First-principles data

1. Ti3Hf2CrN6 in P-6: MACE-MPA-0 (machine-learned potential) isotropic shear modulus μ (Hill approximation) 87.50 GPa, Hill-averaged Young's modulus 230.8 GPa, elastic stiffness coefficient c11 333.0 GPa, elastic stiffness coefficient c12 200.5 GPa, elastic stiffness coefficient c13 93.38 GPa, elastic stiffness coefficient c33 472.1 GPa
2. In2PSb in P3m1: LDA (remark: doubtful) isotropic shear modulus μ (Hill approximation) 24.48 GPa, Hill-averaged Young's modulus 63.97 GPa, elastic stiffness coefficient c11 88.55 GPa, elastic stiffness coefficient c12 42.51 GPa, elastic stiffness coefficient c13 30.67 GPa, elastic stiffness coefficient c33 111.4 GPa
3. TaWRu2 in Pmmm: PET-OMat-S (machine-learned potential) isotropic shear modulus μ (Hill approximation) 74.96 GPa, Hill-averaged Young's modulus 205.5 GPa
4. ZnSiCl6 in R-3: GGA-PBE isotropic shear modulus μ (Hill approximation) 15.18 GPa, Hill-averaged Young's modulus 39.09 GPa, elastic stiffness coefficient c11 44.49 GPa, elastic stiffness coefficient c12 15.81 GPa, elastic stiffness coefficient c13 22.13 GPa